Simulation summary

crystal; space group; system; theory; DOS within ~0.2 eV of E_F [states/eV per atom]
Au5Sn; R32, #155; -0.75% axial strain in the [0001] direction; PBEsol+D3(BJ); 0.287